Calculated properties

- Ag4 Gd1 La1 Sn4 (P4mm, No. 99), biaxial ε∥ = +2%, (110) plane: DFT-PBEsol (remark: doubtful) density of states within about 0.2 eV of the Fermi level 0.597 states/eV per atom, spin polarisation near the Fermi level -36.50 %
- C1 Hf2 N1 (P4/mmm, No. 123), in the unit cell of Ti2CN: DFT-PBEsol density of states within about 0.2 eV of the Fermi level 0.190 states/eV per atom, mean Fermi velocity 9.653 10⁵ m/s
- Hf2SeTe3 (P3m1), on the lattice of W2SeTe3: DFT (LDA) density of states within about 0.2 eV of the Fermi level 0.814 states/eV per atom
- europium digermanide (EuGe2) (P6/mmm, No. 191), biaxial ε∥ = +3%, (0001) plane: DFT-r2SCAN (remark: doubtful) density of states within about 0.2 eV of the Fermi level 0.730 states/eV per atom, spin polarisation near the Fermi level 51.68 %